Calculated properties

With RPBE ΔSCF on r2SCAN+rVV10 geometries, we obtain for a surface Ru atom (bonded to 9 Ru, and to Ge of the adsorbate; level with the adsorbate-free surface's top heavy atom; one of 3 alike) beside reacted GeCl4 (split into ClGe (on Ru) and 3 × Cl (on Ru)) on clean (0001) surface of ruthenium (coverage 0.99 × 10¹⁴ cm⁻²) (remark: its lab check passed, but had no case like this; other products may be lower) a core-level Ru 3d5/2 binding energy (from the Fermi level, calibrated to one measured line) of 279.57 eV and a core-level Ru 3d5/2 binding-energy shift (relative to the substrate's own line) of -0.42 eV.